{"compound": "hydroxylated monoclinic HfO₂(1̄11) with terminal and bridging OH densities of 2.3 and 2.3 nm⁻² respectively", "system": "band of the Hf-O stretch of OH bonded to Hf (mixed with the torsion of OH bonded to Hf; 3 modes per cell), 1.3 nm² supercell", "method": "r²SCAN+rVV10", "remark": "such values missed their lab check in r2SCAN+rVV10", "harmonic frequency ω of the band's lowest-frequency mode [cm⁻¹]": 535, "highest harmonic frequency in the band [cm⁻¹]": 542}
{"compound": "Al(100) + 18.9 O/nm² (adsorbed on the bare surface)", "system": "reaction O(g) → O(surface), surface unit cell of 1.27 nm²", "method": "r²SCAN+rVV10", "remark": "this method missed its lab check; a rebuilt layer, which a real surface needn't reach", "cumulative average reaction energy up to this coverage, starting from zero [eV]": -7.99}
{"compound": "SiCl₃F adsorbate on PtSi(011) with Si termination, indexed with axes b < a < c", "method": "r²SCAN+rVV10//rev-vdW-DF2", "remark": "the same calculation in rev-vdW-DF2 missed its lab check on binding energies", "Gibbs adsorption energy within the harmonic approximation at 200 °C and 10 Pa [eV]": 0.79, "Gibbs adsorption energy within the harmonic approximation at 300 °C and 10 Pa [eV]": 1.02, "Gibbs adsorption energy within the harmonic approximation at 400 °C and 10 Pa [eV]": 1.26}
{"compound": "amorphous InGaZnO₄", "system": "O atom (bonded to 1 Ga and 3 Zn; to 1 In, 1 Ga and 2 Zn without the defect; 2.46 Å from the defect) at interstitial H (charge -1; as a hydroxyl; nearest metals Zn at 2.3 Å, Ga at 2.4 Å, Zn at 2.6 Å, Ga at 2.7 Å and Zn at 2.7 Å)", "method": "LAK on r²SCAN geometries", "remark": "such values missed their lab check; a learned potential made the glass; the structure isn't a minimum in HSE06; it may ionize in a larger cell; metals trap two of the electrons, and in HSE06 such forms are almost never as stable as charge +1; includes a lasting rearrangement of the glass", "¹⁷O quadrupolar coupling constant C_Q [MHz]": -3.22}